Formula & Symmetry & Case & Functional & Net spin moment of the cell [μB] & Largest spin moment on one atom [μB] & Largest orbital moment on one atom, in size [μB] \\
\hline
orthorhombic Na3Ca2BiO6 & Fddd, #70 & neutral vacant calcium site, simulation box of 24 atoms & PBEsol+SOC & 2 & 0.311 & 0.005 \\